{"formula": "Cu2Pr3AgCl12", "sg": "P-6", "case": "temperature: 300", "xc": "PET-OMat, anharmonic (SCPH), on a structure that the potential relaxed and DFT didn't", "anharmonicity score at room temperature for classical nuclei from SCPH with an ML potential": 0.35}
{"formula": "Cs3RhClF5", "sg": "Cm", "case": "temperature: 300", "xc": "PET-MAD, anharmonic (SCPH), on a structure that the potential relaxed and DFT didn't", "anharmonicity score at room temperature for classical nuclei from SCPH with an ML potential": 0.26}